DFT results

Compound, Case, Functional, Remark, Segregation energy from an interstitial site in bulk Ir (negative if bound) (most stable site) [eV]
N at the Ir Σ3 (112)[1-10] symmetric tilt GB (fcc), 1 solute atom per 0.72 nm², RPBE, the same calculation in r2SCAN missed its lab check, -0.59